## decomposition of adsorbed CHC to adsorbed C2 and adsorbed H on silicon-terminated TiSi(210) (indexed with b < c < a)
RPBE//rev-vdW-DF2 results
remark: not checked against measurements
reaction energy (each species adsorbed separately): 0.57 eV